{"formula": "CoLi2GeS4", "sg": "Pc", "xc": "r2SCAN meta-GGA", "electron occupation of the 3d subshell per cobalt atom": 7.4, "mean energy of the filled cobalt 3d states measured from the valence band edge [eV]": -2.18, "electron occupation of the 4s subshell per germanium atom": 1.2, "mean energy of the filled germanium 4s states measured from the valence band edge [eV]": -10.08, "electron occupation of the 4p subshell per germanium atom": 2.2, "electron occupation of the 3p subshell per sulfur atom": 4.9}
{"formula": "Ga3Gd5", "sg": "P4/ncc", "xc": "r2SCAN meta-GGA", "largest on-site spin moment (sphere-integrated) [μ_B]": 7.33, "splitting between spin-up and spin-down bands averaged over the top 1 eV of filled states [eV]": 0.017, "average spin splitting within 1 eV above the conduction band minimum [eV]": 0.019, "highest degree of spin polarisation of an electric current [%]": 0.0, "total energy of the lowest non-AM ordering minus that of the lowest AM ordering [meV per magnetic atom]": 7.1}
{"formula": "LaMg4Cu", "sg": "P-62m", "xc": "r2SCAN meta-GGA", "CIELAB lightness L*": 85, "colour parameter a*": -2, "b*": 7, "C*_ab": 7}
{"formula": "Nb2CTeSe", "sg": "P3m1", "xc": "r²SCAN+rVV10", "σ_abs/V for a small spherical nanoparticle in water at λ = 400–700 nm [μm²/μm³]": 12, "σ_abs/V for a small spherical nanoparticle in water at λ = 700–1350 nm [μm²/μm³]": 4.4}
{"formula": "BiInPt5", "sg": "P4/mmm", "xc": "r2SCAN meta-GGA", "mean Pt Bader volume [Å^3]": 18.9, "mean In Bader volume [Å^3]": 12.6, "mean Bi Bader volume [Å^3]": 20.1}
{"formula": "GaZnY2", "sg": "P4/mmm", "xc": "r2SCAN meta-GGA", "elastic tensor component C11 [GPa]": 104, "elastic tensor component C12 [GPa]": 49.3, "elastic tensor component C13 [GPa]": 50.4, "elastic tensor component C33 [GPa]": 110, "elastic tensor component C44 [GPa]": 58.7, "elastic tensor component C66 [GPa]": 56.2}
{"formula": "PaLaRa2O6", "sg": "C2/m", "xc": "r²SCAN shifted to the HSE06 gap + SOC", "refractive index extrapolated to infinite wavelength": 1.95, "high-frequency dielectric constant": 3.80, "refractive index at a wavelength of 589 nm": 1.98, "Δn(λ → ∞)": 0.015, "optical birefringence at 589 nm": 0.015, "constringence": 44}
{"formula": "C12H12NaO12Y", "sg": "C2221", "xc": "r²SCAN+rVV10", "density ρ [g cm⁻³]": 2.01}
{"formula": "MnSr2O3F", "sg": "P4/nmm", "xc": "r²SCAN+U", "minimum manganese–oxygen bond distance d_min [Å]": 1.91, "minimum strontium–oxygen bond distance d_min [Å]": 2.46, "minimum strontium–fluorine bond distance d_min [Å]": 2.50}
{"formula": "MgRhIr2B", "sg": "P4/mmm", "xc": "r2SCAN meta-GGA", "real dielectric function ε_1(633 nm)": 8.9, "imaginary relative permittivity (2nk) at 633 nm": 25}
{"formula": "TlSr2YCl8", "sg": "P2/m", "xc": "r²SCAN+rVV10", "effective mass of holes in the [10−1] direction [m_0]": 0.85, "b-axis hole effective mass [m_0]": 0.99, "effective mass of holes in the [101] direction [m_0]": 42}
{"formula": "MnFrCl3", "sg": "P63/mmc", "xc": "r²SCAN+U+rVV10", "magnetic moment per atom [μ_B/atom]": 0.00}
{"formula": "AlZnZr4N2", "sg": "P-6m2", "xc": "r2SCAN meta-GGA", "λ_dip (reflectance) [nm]": 600, "reflectance at the dip [%]": 49}
{"formula": "MnZrSb", "sg": "Pnma", "xc": "r2SCAN meta-GGA", "N(E_F) including spin-orbit coupling [per eV per atom]": 0.52}
{"formula": "Ni2CoV3P6O24", "sg": "P1", "xc": "r²SCAN+U", "mean Ni Bader volume [Å^3]": 10.2, "mean Co Bader volume [Å^3]": 8.6, "mean V Bader volume [Å^3]": 6.8, "mean P Bader volume [Å^3]": 2.8, "mean O Bader volume [Å^3]": 14.7}
{"formula": "CuPdRhSe4", "sg": "Imma", "xc": "r2SCAN meta-GGA", "real dielectric function ε_1(633 nm)": 8.3, "imaginary relative permittivity (2nk) at 633 nm": 16}